low-density amorphous InGaZnO4 (5.24 g/cm³), In atom (with a share of the trapped electrons; neighbours O at 2.29, 2.41 and 2.50 Å; nearest metal Zn at 3.04 Å; 2.51 Å from the defect) at interstitial H (charge -1; as a hydroxyl; nearest metals In at 2.5 Å, In at 2.7 Å, Zn at 2.8 Å, In at 2.8 Å and In at 3.1 Å); DFT-r2SCAN (remark: not checked against measurements; a learned potential made the glass; metals trap two of the electrons, and in HSE06 such forms are almost never as stable as charge +1; includes a lasting rearrangement of the glass; without the cell's charged background, about 0.2 eV higher per unit of positive charge; with the core hole its sign may differ); In 1s BE shift (initial state only) vs. mean In BE of the defect-free film 0.16 eV; initial-state ΔBE(In 1s) vs. the same atom without the defect -0.21 eV